DFT results

r2SCAN meta-GGA run on As1 Cu1 Mn1 (P4/nmm, tetragonal), -3% equibiaxial strain in (001) (remark: not the ground state; doubtful: it relaxed to a cell whose proportions differ from the given one's by over 8%) finished: net spin moment = 1.4 μ_B/atom